Calculated properties

| Compound | Space group | Method | Partial DOS of Hf 5d states at EF per eV and Hf atom | Partial DOS of Ni 3d states at EF per eV and Ni atom | Partial DOS of Pt 5d states at EF per eV and Pt atom | Partial DOS of Al 3p states at EF per eV and Al atom |
|---|---|---|---|---|---|---|
| AlPtNiHf | F-43m | DFT-r2SCAN | 0.66 | 0.78 | 0.31 | 0.33 |